| compound | method | segregation energy per defect [eV] | grain boundary energy per unit area [J/m²] |
|---|---|---|---|
| F-doped Rh Σ19(331) grain boundary (large-volume substitutional site) | r2SCAN (on a learned potential's structure, grain ang: 16, mesh ang: 32, relaxed ang: 11) | -2.44 | -1.17 |
| Σ9(221) grain boundary in Cu with C in hole 1 and C in hole 3 and O for its roomy atom | r2SCAN (on a learned potential's structure, mesh ang: 32) | -0.83 | -1.19 |